DFT-PBEsol predicts that Sr-site Ca in layered perovskite VSr₂O₄ (on 1 of 10 sublattice sites) has a density of states within about 0.4 eV of the Fermi level of 0.292 states/eV per atom, a spin polarisation near the Fermi level of 69.75 %, a net spin moment of the cell of 4.157 μB and a largest spin moment on one atom of 0.704 μB.